Simulation summary

According to PBEsol, the band of the Si-O stretch of OH bonded to Si (mixed with the bend of OH bonded to Si; motion of the slab's own bonds; the higher in wavenumber of 2 such; one mode per cell) at the reacting site after the step O-H* + Si(nPr)Cl3 → O-Si(nPr)Cl2* + HCl on a-SiO2 terminated by OH at an areal density of 4.1 nm⁻² (1.5 nm² cell) (remark: not checked against measurements; one small patch, and a learned potential made the glass; the product may have lower forms; rough, from few k-points) has an in-plane IR intensity per cell (x + y) of 34 km/mol.

At the PBEsol level, the band of the symmetric C-H stretch of CH2 bonded to O and Ru (one mode per cell) at the reacting site after the step OMe* → H2C=O* + H* (earlier: OMe is adsorbed alone) on bare Ru(0001) (1.0 nm² cell) (remark: not checked against measurements; the product may have lower forms) shows an infrared intensity I⊥ (per cell, field perpendicular to the surface plane) of 4.7 km/mol.

According to rev-vdW-DF2, the band of the bend of CH bonded to two C and Hf (mixed with the C-C stretch of CH bonded to two C; C-C stretch of CH3 bonded to C; the 3rd highest in wavenumber of 8 such; one mode per cell) at the reacting site after the step O-H* + Hf(MeCp)2Me(OMe) → O-Hf(MeCp)2(OMe)* + CH4 on OH-terminated α-Al2O3(0001) with 15.3 bridging OH nm⁻² (1.4 nm² cell) (remark: not checked against measurements; the product may have lower forms) has an infrared intensity I⊥ (per cell, field perpendicular to the surface plane) of 0.9 km/mol.

According to r2SCAN+rVV10, the band of the symmetric C-H stretch of CH2 bonded to C and Si (one mode per cell) at the reacting site after the step O-H* + Si(nPr)Cl3 → O-Si(nPr)Cl2* + HCl on hydroxylated monoclinic HfO2(-111) with terminal and bridging OH densities of 2.3 and 2.3 nm⁻² respectively (1.3 nm² cell) (remark: not checked against measurements; the product may have lower forms) has an infrared intensity I⊥ (per cell, field perpendicular to the surface plane) of 0.0 km/mol.

At the r2SCAN+rVV10 level, the band of the Si-H stretch of SiH bonded to Ge and two Si (one mode per cell) at the reacting site after the step SiH2Cl2(g) → SiHCl2* + H* (at two bonded surface atoms (bare Ge and bare Ge)) on otherwise H-covered Si(110) (1.3 nm² cell) (remark: not checked against measurements; the product may have lower forms) shows an infrared intensity I⊥ (per cell, field perpendicular to the surface plane) of 3.4 km/mol.

At the r2SCAN+rVV10 level, the band of the bend of NH bonded to two Si (the lower in wavenumber of 2 such; one mode per cell) at the reacting site before the step N-H* + Hf(NMe2)4 → N-Hf(NMe2)3* + HNMe2 on β-Si3N4(0001) with 6.0 NH2 and 6.0 NH per nm² (1.5 nm² cell) (remark: not checked against measurements) shows an infrared intensity I⊥ (per cell, field perpendicular to the surface plane) of 0.1 km/mol.

At the PBEsol level, the band of the bend of OH bonded to two Ir (mixed with the bend of CH bonded to two C and Ru; the lower in wavenumber of 2 such; one mode per cell) at the reacting site after the step RuCp2 → C10H9Ru* + H* (RuCp2 dissociates at a C-H bond of a ring) on Ir(111), with a quarter layer of O in fcc hollows (2×2) (1.0 nm² cell) (remark: not checked against measurements; the product may have lower forms) shows an infrared intensity I⊥ (per cell, field perpendicular to the surface plane) of 3.1 km/mol.

According to rev-vdW-DF2, the band of the skeletal bend at CH bonded to two C and three Mo (the 3rd highest in wavenumber of 5 such; one mode per cell) at the reacting site after the step Pt(MeCp)Me3 → Pt(MeCp)Me2* + Me* on clean Mo(110) surface (1.1 nm² cell) (remark: not checked against measurements; other bonds also changed, which the equation doesn't show; the product may have lower forms) has an infrared intensity I⊥ (per cell, field perpendicular to the surface plane) of 0.6 km/mol.

According to r2SCAN+rVV10, the band of the rock of CH3 bonded to N (the 3rd highest in wavenumber of 3 such; 2 modes per cell) at the reacting site after the step SiMe3(NMe2) → SiMe3* + NMe2* on clean MgO(100) (1.4 nm² cell) (remark: not checked against measurements; the product may have lower forms) has an infrared intensity I⊥ (per cell, field perpendicular to the surface plane) of 0.0 km/mol.

At the PBEsol level, the band of the bend of OH bonded to two Zn (mixed with the bend of OH bonded to Ga; the higher in wavenumber of 2 such; one mode per cell) at the reacting site before the step O-H* + O-SiH2(NEt2)* → (O)2SiH2* + HNEt2 (earlier: SiH2(NEt2)2 binds at O-H and loses NEt2 as HNEt2) on a-InGaZnO4 terminated by OH at an areal density of 6.9 nm⁻² (1.2 nm² cell) (remark: not checked against measurements; one small patch, and a learned potential made the glass; rough, from few k-points) shows an in-plane IR intensity per cell (x + y) of 280 km/mol.